Simulation summary

formula; symmetry; method; remark; formation energy referenced to the Fm-3m phases of LiF and AgF [meV/atom]
Ag1 F4 Li3; Pm-3m; optB88-vdW; doubtful: the cell and its end members may not have kept one structure; 229.1
LiAgF2; P4/mmm; PBEsol; -; 183.9